Crystal & Symmetry & Case & Functional & Result \\
\hline
BeCl2 & P42/nmc & - & r2SCAN+rVV10 & compression modulus 27 GPa \\
BONH2 & Cc & - & r2SCAN & compression modulus 86 GPa \\
cubic ordered In0.25Al0.75As & #215 & temperature: 300 & HSE06 & lattice thermal conductivity along the c axis at 300 K (BTE, HSE06) 31.21 W m-1 K-1 \\
monoclinic Ca2HfSnN4 & #12 & - & HSE06 with spin-orbit coupling where it matters, over all directions & electron effective mass 0.45 m_0 \\